DFT results

amorphous SiO2 with 4.1 × 10¹⁴ Si-CH3 groups/cm², etch step (*O)2Si(CH3)2 + HF(g) + H2O(g) → (*O)2SiF(CH3) + CH4(g) + H2O(g) (HF replacing CH3, with H2O as the proton's relay), Si site, starting coordination 2 O (1.64, 1.65 Å) + 2 C (1.84, 1.85 Å), rupture of the 1.85 Å bond, lateral cell area 1.45 nm² by transition-state theory on rev-vdW-DF2//r2SCAN+rVV10 (remark: r2SCAN+rVV10 missed its lab check on barriers; may include the release of crowding strain; one patch of a glass that a learned potential made; one site of one small amorphous model) -> common logarithm of the rate coefficient in s⁻¹ for crossing the barrier from the adsorbed state at 25 °C -21.6, common logarithm of the rate coefficient in s⁻¹ for crossing the barrier from the adsorbed state at 250 °C -7.9, common logarithm of the rate coefficient in s⁻¹ for crossing the barrier from the adsorbed state at 600 °C -0.6
4H-SiC(0001) that is otherwise covered with H, reaction PH2* → PH* + H* (decomposition of an adsorbed fragment; the group's H moves to a surface Si atom that is two bonds from its site) at two neighbouring top atoms (Si-PH2 and bare Si), surface supercell of 0.98 nm² by transition-state theory on rev-vdW-DF2//r2SCAN+rVV10 (remark: r2SCAN+rVV10 missed its lab check on barriers) -> log10[k(1100 °C)/s⁻¹] 11.8, log10[k(1350 °C)/s⁻¹] 12.0, log10[k(1600 °C)/s⁻¹] 12.1
otherwise H-terminated Si(111), reaction CH3* + H* → CH4(g) (recombinative desorption) at two neighbouring top atoms (Si-CH3 and Ge-H), surface supercell of 1.15 nm² by transition-state theory on r2SCAN+rVV10 (remark: this method missed its lab check on barriers; a state with two lone dangling bonds may have a lower, spin-polarized form) -> log10[k(400 °C)/s⁻¹] -7.2, log10[k(600 °C)/s⁻¹] -2.5, log10[k(800 °C)/s⁻¹] 0.5, log10[k(1000 °C)/s⁻¹] 2.5
clean Ge-terminated Si(001)-(2×1), reaction Sb (adatom) + Ge (top layer) → Sb (top layer) + Ge (adatom) (an adatom's exchange into the top layer), surface supercell of 2.36 nm² by transition-state theory on rev-vdW-DF2//r2SCAN+rVV10 (remark: not checked against measurements) -> log10[k(400 °C)/s⁻¹] 7.8, log10[k(600 °C)/s⁻¹] 9.0, log10[k(800 °C)/s⁻¹] 9.7, log10[k(1000 °C)/s⁻¹] 10.2
silicon (100)-(2×1) with a single hydrogen on each dimer atom, etch step (*Si)2(*SiH)SnF + HF(g) + H2O(g) → (*Si)(*SiH)SnF2 + *SiH + H2O(g) (HF breaking the Sn-Si back bond, with H2O as the proton's relay; Sn in place of the reacting Si atom), cell area 1.18 nm² by transition-state theory on ωB97M-V//r2SCAN+rVV10 (remark: r2SCAN+rVV10 missed its lab check on barriers) -> log10 of the unimolecular rate constant in s⁻¹ at 25 °C, adsorbed state to transition state -18.0, log10 of the unimolecular rate constant in s⁻¹ at 250 °C, adsorbed state to transition state -5.2, log10 of the unimolecular rate constant in s⁻¹ at 600 °C, adsorbed state to transition state 1.7
Ge(100) (2×1) surface with two H per dimer, one on each dimer atom, reaction Ge-H* + Hf(NEtMe)4 → Ge-Hf(NEtMe)3* + HNEtMe (ligand exchange on a hydrogen-ended surface), surface supercell of 1.28 nm² by transition-state theory on HSE06-D3(BJ)//r2SCAN+rVV10 (remark: not checked against measurements; a lower path may exist) -> log10 of the rate coefficient in s⁻¹ for crossing the barrier out of the adsorbed state at 100 °C 7.7, log10 of the rate coefficient in s⁻¹ for crossing the barrier out of the adsorbed state at 200 °C 8.7, log10 of the rate coefficient in s⁻¹ for crossing the barrier out of the adsorbed state at 300 °C 9.3, log10 of the rate coefficient in s⁻¹ for crossing the barrier out of the adsorbed state at 400 °C 9.8
otherwise clean Si(001)-2×1, with one Sb atom as the first atom's partner in its dimer, reaction Cl* + H* → HCl(g) (recombinative desorption) at neighbouring atoms of two dimers in one row (Si-Cl and Si-H), 2.36 nm² cell by transition-state theory on r2SCAN+rVV10 (remark: this method missed its lab check on barriers; the products lie above the transition state; the saddle may be that of another motion) -> log10[k(400 °C)/s⁻¹] -6.6, log10[k(600 °C)/s⁻¹] -1.9, log10[k(800 °C)/s⁻¹] 1.1, log10[k(1000 °C)/s⁻¹] 3.1
otherwise clean Si(001)-2×1, with one Ga atom as the first atom's partner in its dimer, reaction H* + H* → H2(g) (recombinative desorption) at neighbouring atoms of two dimers in one row (Si-H and Si-H), 2.36 nm² cell by transition-state theory on r2SCAN+rVV10 (remark: this method missed its lab check on barriers; a bare dimer is flat rather than buckled in some state) -> log10[k(400 °C)/s⁻¹] -2.5, log10[k(600 °C)/s⁻¹] 1.3, log10[k(800 °C)/s⁻¹] 3.7, log10[k(1000 °C)/s⁻¹] 5.4
NH2/NH-terminated β-Si3N4(0001) (6.0 NH2 nm⁻², 6.0 NH nm⁻²), reaction N-H* + Ru(EtCp)2 → N-Ru(EtCp)* + EtCpH (first ligand exchange), surface supercell of 1.50 nm² by transition-state theory on r2SCAN+rVV10 (remark: this method missed its lab check on barriers) -> log10 of the rate coefficient in s⁻¹ for crossing the barrier out of the adsorbed state at 100 °C -25.1, log10 of the rate coefficient in s⁻¹ for crossing the barrier out of the adsorbed state at 200 °C -17.1, log10 of the rate coefficient in s⁻¹ for crossing the barrier out of the adsorbed state at 300 °C -12.0, log10 of the rate coefficient in s⁻¹ for crossing the barrier out of the adsorbed state at 400 °C -8.3
unpassivated Mo(110) surface, reaction SiH2Cl* → SiH2* + Cl* (further dissociation; following SiH2Cl2 → SiH2Cl* + Cl*; the grafted Si is bonded to three Mo of the surface), surface supercell of 1.12 nm² by transition-state theory on rev-vdW-DF2//r2SCAN+rVV10 (remark: not checked against measurements) -> log10[k(100 °C)/s⁻¹] 10.4, log10[k(200 °C)/s⁻¹] 10.8, log10[k(300 °C)/s⁻¹] 11.2, log10[k(400 °C)/s⁻¹] 11.4
hydroxylated monoclinic HfO2(-111) with 2.3×10¹⁴ cm⁻² terminal and 2.3×10¹⁴ cm⁻² bridging OH groups, reaction O-H* + Si(nPr)(OMe)3 → O-Si(nPr)(OMe)2* + MeOH (first ligand exchange), surface supercell of 1.31 nm² by transition-state theory on r2SCAN+rVV10 (remark: this method missed its lab check on barriers; a lower path may exist) -> log10 of the rate coefficient in s⁻¹ for crossing the barrier out of the adsorbed state at 100 °C 5.2, log10 of the rate coefficient in s⁻¹ for crossing the barrier out of the adsorbed state at 200 °C 6.9, log10 of the rate coefficient in s⁻¹ for crossing the barrier out of the adsorbed state at 300 °C 8.0, log10 of the rate coefficient in s⁻¹ for crossing the barrier out of the adsorbed state at 400 °C 8.8
otherwise bare Si(001)-(2×1) with one P atom immediately beneath the site, reaction PH2* → PH* + H* (decomposition of an adsorbed fragment; the group's H moves to a surface Si atom that is two bonds from its site, and its P atom bonds to a surface Si atom that is two bonds from its site) at the two atoms of one dimer (Si-PH2 and Si-H), surface supercell of 2.36 nm² by transition-state theory on HSE06-D3(BJ)//r2SCAN+rVV10 (remark: r2SCAN+rVV10 missed its lab check on barriers; a bare dimer is flat rather than buckled in some state) -> log10[k(400 °C)/s⁻¹] 6.6, log10[k(600 °C)/s⁻¹] 7.9, log10[k(800 °C)/s⁻¹] 8.8, log10[k(1000 °C)/s⁻¹] 9.4